Ce2ZrO6 [P-3m1, No. 164] | PBEsol0 | calculated electronic band gap: 4.20 eV
La2ScAlO6 [P4/mmm] | DFT (r2SCAN) | effective mass of electrons: 0.64 mₑ
AuGaCl4 [C2/m, No. 12] | PBE+D3(BJ) | volume per atom: 23.4 A^3/atom
ordered Sn0.5Ge0.5Se0.25Te0.75 [Cm, No. 8] | PET-MAD-S 1.6 (machine-learned potential) | enthalpy of formation: -0.17 eV per atom